Calculated properties

Tl2Ni2O3F2 in No. 12 by PBE+U => heat of formation -1.32 eV per atom
PdNiTe4 in No. 10 by MS2 (remark: doubtful: it includes the strain energy of another functional's geometry) => heat of formation -0.34 eV per atom
Bi4Sb in No. 139 by PBE => heat of formation 0.15 eV per atom
zinc-blende CdTe in F-43m by PBE+D3(BJ) => heat of formation -0.35 eV per atom [measured: formation enthalpy -92.5 kJ/mol (single crystal, 298 K)]